Simulation summary

rev-vdW-DF2 predicts that a SiHCl3 adsorbate on Si-terminated Mo3Si(110) bearing 17.7 Mo atoms nm⁻² (slab cell with a surface area of 1.35 nm²) (remark: an adsorbed state may be short-lived; it may split as it lands) has a net Bader charge on the adsorbate of -0.18 e, a work function change on adsorption of -0.36 eV and a highest harmonic wavenumber of the adsorbate of 2100 cm-1. optB86b-vdW on r2SCAN geometries gives W replacing Os in cubic OsAl [#221] (Δμ_i ≤ 0 and vacancy E_f ≥ 0 as the only bounds on the rich limits, no limits from other compounds) (remark: not checked against measurements; may not be converged with the cell's size) a solution energy (Os-rich, W from bulk W) of 1.10 eV and a solution energy (Al-rich, W from bulk W) of 0.37 eV. HSE06 on r2SCAN geometries gives an O atom (bonded to 2 Ga and 1 Zn; 2.80 Å from the defect) at interstitial H (charge -1; as a hydroxyl; nearest metals Ga at 2.4 Å, Zn at 2.5 Å, Ga at 2.7 Å, Zn at 2.8 Å and Ga at 2.9 Å) in a-GaZnO (Ga:Zn = 2:1) (remark: such values missed their lab check; a learned potential made the glass; metals trap two of the electrons; includes a lasting rearrangement of the glass) a quadrupole coupling C_Q of ¹⁷O of 4.85 MHz. LC-ωPBE-D3(BJ)/SMD//B3LYP-D4 gives Ga-As bond breaking by HF(aq) in GaAs modeled as a Ga(OH)2(H2O)-AsH2 cluster (plus 6 explicit H2O, etchant conc. 1 M, route beginning with attachment of the incoming group to the metal) (remark: this method missed its lab check; the metal has fewer neighbors than in many solids, so may react far more easily than its film; the metal may hold too few waters; ωB97M-V's barriers on metals are below measured ones) a Gibbs energy barrier at 25 °C (largest rise from the reactants or any minimum reached first) of 58.3 kJ/mol and a log10 of the Eyring rate per bond in s⁻¹ (25 °C, 1 mol/L of etchant) of 2.6. rev-vdW-DF2 predicts that the band of the twist of CH2 bonded to two C (mixed with the rock of CH3 bonded to C; one mode per cell) at the reacting site after the step O-H* + Ru(EtCp)(dmpd) → O-Ru(EtCp)* + Hdmpd (dmpd = 2,4-dimethylpentadienyl) on hydroxylated m-HfO2(-111) (2.3 terminal OH and 2.3 μ-OH per nm²) (1.3 nm² per periodic cell) (remark: not checked against measurements; the product may have lower forms) has an infrared intensity (per cell, field normal to the surface) of 1.0 km/mol. PBE0-D3(BJ)//ωB97X-D3(BJ) predicts that the gas-phase abstraction reaction of Ga(C2H5)3 with CF3 to give Ga(C2H4)(C2H5)2 and CHF3 (remark: the same calculation in ωB97M-V missed its lab check on activation energies) has an activation enthalpy at 298 K (from separated reactants, doublet path) of 11.7 kJ/mol. rev-vdW-DF2 predicts that transfer of C2H5 from adsorbed Al(C2H5) to the Al/Ru-terminated RuAl(110) surface, leaving Al* has a Al-C distance in the transition state (breaking bond) of 2.47 Å, a magnitude of the transition state's imaginary frequency (rigid slab) of 174 cm-1, a net Bader charge on the adsorbate in the transition state of 0.70 e and a zero-point correction to the forward barrier of -0.06 eV. DFT-LDA gives tetragonal (P42/nmc) HfO2 with Ba on 3.12% of the cation sites and W on 3.12% of the cation sites (stress-free, one quasi-random Hf30BaWO64 cell) (remark: not checked against measurements; the tetragonal cell is distorted, and is tetragonal only on average) a calculated band gap (counting any defect levels) of 2.9 eV. r2SCAN-D4//ωB97X-D3(BJ) predicts that the gas-phase reaction Ta(CH3)3Cl2 + CH3SH → Ta(CH3S)(CH3)2Cl2 + CH4 (remark: the same calculation in ωB97M-V missed its lab check on activation energies) has an activation enthalpy at 298 K (from separated reactants, singlet path) of 44.4 kJ/mol. rev-vdW-DF2//r2SCAN+rVV10 gives the ligand transfer O* + BBr3 → O-BBr2* + Br*, which hands Br to a top Si atom (originally bonded to 4 O) on amorphous SiO2 bearing 1.4 free OH groups per nm² (1.45 nm² slab cell) (remark: not checked against measurements; one patch of a glass that a learned potential made; the site is in a strained three-membered ring; the surface is metastable, as it has a lower form) an activation barrier (from the adsorbed state) of 0.27 eV, a transition-state energy (relative to the separated reactants) of -0.13 eV, a reverse barrier of 1.52 eV and an overall barrier (largest rise from any state to a later one) of 0.27 eV. r2SCAN molecular dynamics predicts that one impact of a neutral 50 eV Ar atom on β-Si3N4(0001) carrying 6.0 nm⁻² F and 6.0 nm⁻² NH (perpendicular impact on a slab at 0 K, lateral offsets of 0.15 Å from H lying 0.7 Å above the uppermost host atom and 0.52 Å from N lying 0.2 Å below it, depth positive below that atom) (remark: one trajectory, not a mean) has a kinetic energy of the projectile (at 24.1 fs) of 17.94 eV, a kinetic energy of the projectile (at 31.7 fs) of 11.37 eV, a kinetic energy of the projectile (at 76.2 fs) of 0.61 eV, a kinetic energy of the projectile (at 139 fs) of 2.51 eV, a kinetic energy of the projectile (at 185.4 fs) of 4.07 eV and a kinetic energy of the projectile (at 212.6 fs) of 4.15 eV. r²SCAN gives an In atom (bonded to 6 O; 3.28 Å from the defect) at interstitial H (charge -1; as a hydroxyl; nearest metals In at 2.6 Å, In at 2.7 Å, In at 2.8 Å, Zn at 3.2 Å and In at 3.2 Å) in amorphous In-Ga-Zn-O (In:Ga:Zn = 4:1:1) (remark: such values missed their lab check, which had only other elements; a learned potential made the glass; it may ionize in a larger cell; metals trap two of the electrons, and in HSE06 such forms are almost never as stable as charge +1) a quadrupole coupling C_Q of ¹¹⁵In of 136 MHz and a field-gradient asymmetry η of 0.67. PBEsol on HSE06 geometries predicts that a native Ga interstitial neighboring B replacing Ga in wurtzite GaN (charge 0, spin 1/2, about Cs symmetry, nucleus: N with 4 Ga at 1.91 to 1.98 Å, 2.66 Å from the atom with the most spin, mean of 2 alike) has an isotropic ¹⁴N hyperfine coupling a of 4.32 MHz, an axial ¹⁴N hyperfine coupling b (A∥ = a + 2b) of 0.59 MHz, a quadrupole coupling eQVzz/h of ¹⁴N of -0.90 MHz and a net spin on the atom (in its Voronoi cell) of 0.012 electrons. r²SCAN gives the bound Ar–vacancy pair, with the vacancy on the Ni site, in orthorhombic Ni2Si [#62] (most stable of the nonequivalent Ni vacancy sites, Ar with 10 Ni and 6 Si neighbors) a vibrational energy ħω of Ar in the fixed host (lowest of three modes) of 24 meV, a vibrational energy ħω of Ar in the fixed host (middle of three modes) of 28 meV and a vibrational energy ħω of Ar in the fixed host (highest of three modes) of 29 meV. DD-r2SCAN gives F replacing O in cubic Y2O3 (total magnetic moment 1 μB for q = 0 and 0 μB for q = -1, metastable configuration at q = 0) (remark: it has rearranged away from the named sites; such values missed their lab check) a relaxation energy (charge 0, from the geometry of charge -1) of 0.86 eV, a Huang Rhys factor (charge 0, from the geometry of charge -1) of 20, an effective phonon energy (charge 0, along the 0/-1 configuration coordinate) of 35 meV, a relaxation energy (charge -1, from the geometry of charge 0) of 0.83 eV, a Huang Rhys factor (charge -1, from the geometry of charge 0) of 19 and an effective phonon energy (charge -1, along the 0/-1 configuration coordinate) of 35 meV. r2SCAN + transition-state theory with a kT/h prefactor predicts that an interfacial Si dangling bond (C₃ back-bonds) at nitrided SiO2 on polar 4H-SiC (0.7 Å into the 4H-SiC from interface 1, the Si face, (0001), of 4H-SiC against nitrided SiO2, total charge 0, reaction: Si• + HCl → Si-Cl + H) (remark: one path at one site in one model; not checked against measurements) has a log10 of the zero-point-corrected reverse rate per second (at 125 °C) of 4.6 and a log10 of the zero-point-corrected reverse rate per second (at 400 °C) of 8.2. HSE06-D3(BJ) on r2SCAN+rVV10 geometries predicts that CdI2-type CaCl2 antiparallel bilayer on the sliding pathway from AbC AcB to AbC BaC (atomic planes listed from the bottom, A/B/C for anions and a/b/c for cations) (remark: not checked against measurements) has a change in the electrostatic potential step (vacuum above minus below) of 134.9 mV and a switchable 2D polarization (half the magnitude of the change in the vertical dipole per area) of 0.597 pC/m. optB88-vdW//rev-vdW-DF2 gives *MoOCl3 → *MoCl3 + *O on Mo(110) predosed with oxygen to 10.7 atoms nm⁻² (slab cell with a surface area of 1.12 nm²) (remark: the same calculation in rev-vdW-DF2 missed its lab check on clean surfaces' barriers; the layer has a lower arrangement that the search missed; the barrier may be far too high, as the path may not begin at the reactant's lowest pose; the layer rearranges into a higher form than its reference, and a lower one may exist; only an estimate, as no saddle converged) an energy of the transition state relative to the gas-phase reactant of -1.40 eV and an energy of the transition state less that on the clean surface, both relative to the gas of 3.35 eV. r²SCAN predicts that N replacing Se neighboring Cl replacing Se in sphalerite ZnSe (lowest-energy configuration for each charge state) (remark: not checked against measurements) has a relaxation volume (charge 0) of -24.3 Å³, a slope of the formation energy with tensile biaxial strain in the (001) plane (charge 0, minimum over orientations) of 65 meV/%, a slope of the formation energy with tensile biaxial strain in the (001) plane (charge 0, maximum over orientations) of 91 meV/%, a slope of the formation energy with tensile strain under uniaxial stress along [110] (charge 0, minimum over orientations) of 16 meV/% and a slope of the formation energy with tensile strain under uniaxial stress along [110] (charge 0, maximum over orientations) of 52 meV/%. rev-vdW-DF2 predicts that a 2-atom Bi cluster on 4H-SiC(0001), with one H on each top Si atom (unreacted with the surface) (remark: the same calculation in r2SCAN+rVV10 missed its lab check) has an energy of the heaped or upright form less the flat-lying form of 0.05 eV. G0W0@ωB97X-D3(BJ)//ωB97X-D3(BJ) gives gaseous SbFBr2 (name: dibromofluoroantimony) a binding energy of occupied level 1 (counted from the highest, with levels of like energy grouped) of 10.5 eV. PBE0-D3(BJ)/SMD//B3LYP-D4 predicts that neutral Zr–O bond hydrolysis in Zr(OH)3–OZr(OH)3 (ZrO2 cluster model) in water (microsolvated by 3 additional waters, hydrolysis in pure water) (remark: this method missed its lab check; includes the metal's uptake of water; the metal may hold too few waters; forms with a further bridge, which can be much lower, were left out) has a Gibbs energy of the reactant complex relative to the separated reactants (25 °C) of -58.5 kJ/mol, a Gibbs energy of the transition state relative to the separated reactants (Zr-O breaks, 25 °C) of -12.7 kJ/mol and a Gibbs energy of the product complex relative to the separated reactants (25 °C) of -25.6 kJ/mol. r2SCAN+rVV10 gives the reaction O-H* + O-B(OH)2* → (O)2B(OH)* + H2O (condensation; following O-H* + BCl3 → O-BCl2* + HCl and then O-BCl2* + H2O → O-BCl(OH)* + HCl and then O-BCl(OH)* + H2O → O-B(OH)2* + HCl; the grafted B is bonded to one O of the surface) on hydroxylated α-Al2O3(0001), with 15.3 bridging OH per nm² (1.37 nm² cell) a highest occupied level of the slab (after the step, with any gaseous product gone, relative to vacuum) of -6.01 eV, a lowest unoccupied level of the slab (after the step, with any gaseous product gone, relative to vacuum) of -0.76 eV and a change in the cell's outward dipole (after the step, with any gaseous product gone, from the surface before the step) of -0.17 e Å. r2SCAN+rVV10 gives initially clean rutile SnO2(110) with 0.8 adsorbed HBr molecules per nm² (1.29 nm² slab cell) (remark: sensitive to the slab's thickness) a mean Bader charge (added H bonded to 1 O) of 0.62 e and a mean H-O bond length (added H bonded to 1 O) of 0.977 Å.